Computed values

LaTiNO2 (space group I212121)
functional: HSE06
calculated direct band gap: 2.313 eV

GaTaO4 (space group F-43m, No. 216)
functional: HSE12
calculated direct band gap: 6.845 eV